Computed values

crystal & symmetry & case & method & CO adsorption energy E_ads calculated within the random-phase approximation (RPA) [eV] \\
\hline
Hf2Mo2C3 & R-3m, #166 & (0001) surface, sites: 2 & RPA, on RPBE's structures & -1.79 \\
Ba2PdZn & R3m, #160 & (0001) surface & RPA, on RPBE's structures & -0.41 \\
NiRhGe2 & Pmc2_1, #26 & (110) surface & RPA, on RPBE's structures & -0.92 \\
NiGeAs & Pmn2_1, #31 & (110) surface & RPA, on RPBE's structures & -0.56 \\
A15 Mo3Ir & - & (100) surface & RPA, on RPBE's structures & -1.78 \\
Nb5Mo5Si6 & Cm & (001) surface & RPA, on RPBE's structures & -2.19 \\
Tb2Ni2In & Cmmm, #65 & (010) surface & RPA, on RPBE's structures & -1.81 \\
SrNiIr & Imma, #74 & (011) surface & RPA, on RPBE's structures & -2.59 \\
ZnTi6N4 & Cmcm, #63 & (001) surface & RPA, on RPBE's structures & -1.96 \\
TiW2Re & Immm, #71 & (112) surface & RPA, on RPBE's structures & -2.03 \\
HfRh2Au & P4/mmm, #123 & (111) surface & RPA, on RPBE's structures & -1.79 \\
Gd3GaO6 & Cmc21 & (110) surface, sites: 1 & the study of adsorption in the RPA (on RPBE's orbitals and r2SCAN+U's structures) & -0.32 \\